First-principles data

r2SCAN+SOC predicts that the (100) face of Al1 Au2 La1 Zn1 in I-4m2, No. 119 (4.2 Å thin film) has a vacuum work function of 3.9 eV.

DFT (r2SCAN) predicts that a neutral Zr vacancy defect in a sheet of Hf1 S2 Te2 Zr1 (36-atom supercell) has a thickness t measured between outermost atomic centres of 3.975 Å, an average nearest-neighbor outward relaxation at the defect site of 0.008 Å and a maximum atomic displacement in the host lattice of 0.330 Å.

r2SCAN+SOC predicts that a neutral Pt vacancy defect (4-fold site) in As2 Ba1 Pt2 in I4/mmm, No. 139 (30 atoms per supercell, pure elements as reference) (remark: doubtful: it includes the strain energy of another functional's geometry) has a formation energy of -0.2 eV.

DFT-LDA gives the (11-20) face of Al2 Cu1 Ni2 in R3m, No. 160 (5.3 Å thin film) a mean density of states in a window of roughly ±0.2 eV centred on E_F of 0.616 states/eV per atom.

hybrid DFT (HSE06) predicts that the (11-20) surface of VSnO2 in R-3m (4.6 Å film) (remark: doubtful: it includes the strain energy of another functional's geometry) has a surface energy σ of 1.1 J m⁻².

DFT (r2SCAN) gives the (110) face of Mo3 Ta5 in P4/mmm, No. 123 (9.1 Å thin film) a vacuum work function of 4.7 eV.

hybrid DFT (HSE06) predicts that the (11-20) face of Mg2 Ni1 O3 in P-3m1, No. 164 (4.5 Å thin film) (remark: doubtful: the run may have ended in a false, metastable or unconverged electronic or spin state) has an IP of 3.3 eV.

SOGGA predicts that the (10-11) face of Cr2 Mn3 V4 in P-3m1, No. 164 (12.6 Å thin film) (remark: doubtful: it includes the strain energy of another functional's geometry) has a surface energy σ of 3.7 J m⁻².

DFT (r2SCAN) gives the (110) face of As1 Ca2 P1 Sn2 in P4mm, No. 99 (8.9 Å thin film) (remark: doubtful: the k-mesh, or the interpolation on it, may be too coarse) a vacuum work function of 3.7 eV.

HISS predicts that a neutral Ge vacancy in tetragonal GeP in I4mm (32-atom cell) has a mean density of states in a window of roughly ±0.4 eV centred on E_F of 0.201 states/eV per atom.

DFT (PBEsol) predicts that a neutral Nb-on-Hf antisite (site 3 of 3) in Hf3Nb3TiC7 in Cm (42-atom cell, from the pure elements) has a formation energy of 0.7 eV.

r2SCAN+rVV10+SOC gives the (100) face of Ag2 Au1 In1 in I-4m2, No. 119 (8.3 Å thin film) (remark: doubtful) a vacuum work function of 4.4 eV.

HISS predicts that the (001) face of Nb4 Sb1 Se8 in F-43m, No. 216 (5.3 Å thin film) has a mean density of states in a window of roughly ±0.2 eV centred on E_F of 0.280 states/eV per atom.

mBJ gives C1 O4 Si1 in P1, No. 1 (remark: doubtful) a hole conductivity effective mass (directional harmonic mean) of 5.657 m_0.

vdW-DF3-opt2 predicts that the (100) face of Cd2 Hg1 S2 Se1 in Cmc21, No. 36 (18.9 Å thin film) has an electron affinity (EA) of 5.1 eV.

hybrid DFT (HSE06) predicts that neutral antisite Mo on the Be sublattice (12-fold site) in Be12 Mo1 in I4/mmm, No. 139 (52-atom cell, Mo-rich growth conditions) (remark: doubtful: it includes the strain energy of another functional's geometry) has a formation energy of 3.5 eV.

DFT (PBEsol) predicts that neutral antisite Sc on the Mo sublattice in Ca1 Mo1 O6 Sc2 in R3, No. 146 (40 atoms per supercell, pure elements as reference) has a formation energy of -5.6 eV.

r2SCAN+SOC predicts that a Sc-for-Ge substitution in tetragonal MoGe2 (sublattice concentration 1/18) (remark: doubtful: it includes the strain energy of another functional's geometry) has a substitutional energy of -0.5 eV.

DFT-LDA predicts that a Bi-for-Sn substitution in Ge1 Si4 Sn1 in I-4m2, No. 119 (sublattice concentration 1/5) (remark: doubtful: it includes the strain energy of another functional's geometry) has a substitutional energy of 1.0 eV.

DFT (PBEsol) predicts that a neutral Zn vacancy defect in Ga1 In1 Sr1 Zn2 in I4mm, No. 107 (25 atoms per supercell, pure elements as reference) has a formation energy of 0.9 eV.

hybrid DFT (HSE06) predicts that BeSiP2 in I-42d has a calculated maximum gap around the Fermi energy of 1.848 eV and a calculated E_gap (HOMO-LUMO) of 1.848 eV.

SG4 predicts that C substituting for P (site 2 of 2) in Nb2AsP in C2 (1 in 9) (remark: doubtful: it includes the strain energy of another functional's geometry) has a substitutional energy of 2.9 eV.

DFT (PBEsol) gives an Au-for-Pd substitution (next to 8 Fe and 4 Pd) in Fe2 Mn3 Ni3 Pd2 in P4mm, No. 99 (dopant: Au, 25%) a mean density of states in a window of roughly ±0.4 eV centred on E_F of 0.848 states/eV per atom, a DOS spin polarization near E_F of -38.55 %, a net magnetic moment of the simulation cell (spin only) of 38.38 μB and a largest local spin magnetic moment μ_spin of 3.555 μB.

r2SCAN+D3(BJ)-ATM predicts that a Cd-for-Al substitution (site 1 of 2) in Al1 As4 In3 in Pm, No. 6 (sublattice concentration 1/4) (remark: doubtful) has a substitutional energy of 1.3 eV.